First-principles data

wurtzite AlN, Li-Be pair (LiAl–BeAl), charge -1, spin 1, about C1 symmetry, nucleus: Al with 4 N at 1.88 to 1.89 Å, 1.89 Å from the atom with the most spin by DFT-HSE06 => ²⁷Al nuclear quadrupole coupling constant (NQCC) -2.67 MHz, quadrupolar asymmetry parameter η_Q 0.46, Voronoi spin population of the atom 0.001 electrons, spin-up minus spin-down s occupation in the atom's PAW sphere -0.003 electrons, l = 1 component of the spin population in the atom's PAW sphere -0.005 electrons, d-projected spin magnetization within the atom's PAW sphere 0.005 electrons